[r2SCAN] GaN, As replacing N next to B replacing Ga, charge +2, C1 symmetry, atom: the defect's B, with 3 N and 1 As as neighbours: on-site force constant along the stiffest axis (all other atoms fixed) = 24.9 eV/Å², self-force constant along the middle principal axis with the rest of the lattice frozen = 24.7 eV/Å², self-force constant along the softest principal axis with the rest of the lattice frozen = 12.8 eV/Å²
[r2SCAN] 3C-SiC (space group F-43m), B on C's site next to interstitial H, 3C polytype, charge 0, C2v symmetry, atom: the defect's H, with 1 B and 2 Si as neighbours: on-site force constant along the stiffest axis (all other atoms fixed) = 22.9 eV/Å², self-force constant along the middle principal axis with the rest of the lattice frozen = 8.59 eV/Å², self-force constant along the softest principal axis with the rest of the lattice frozen = 0.39 eV/Å², EZP(H) − EZP(D) in the harmonic approximation = 76 meV
[r2SCAN] rutile SnO2 (space group P42/mnm), N on O's site next to a vacancy of O, charge +1, Cs but nearly C2v symmetry, atom: the defect's N, with 3 Sn as neighbours: on-site force constant along the stiffest axis (all other atoms fixed) = 32.8 eV/Å², self-force constant along the middle principal axis with the rest of the lattice frozen = 22.4 eV/Å², self-force constant along the softest principal axis with the rest of the lattice frozen = 2.97 eV/Å²
[r2SCAN] Ge, substitutional As next to H at an interstitial site, at the measured lattice, charge 0, C3v symmetry, atom: the defect's H, with 1 Ge as neighbours (remark: the cell may be too small): on-site force constant along the stiffest axis (all other atoms fixed) = 11.5 eV/Å², self-force constant along the middle principal axis with the rest of the lattice frozen = 2.15 eV/Å², self-force constant along the softest principal axis with the rest of the lattice frozen = 2.13 eV/Å², EZP(H) − EZP(D) in the harmonic approximation = 59 meV